Computed values

Task: estimate the revPBE result for the (100) surface of TiWNi4 (C2/m) (3.9 Å film).
Answer: average DOS within approximately ±0.2 eV of the Fermi level 1.417 states/eV per atom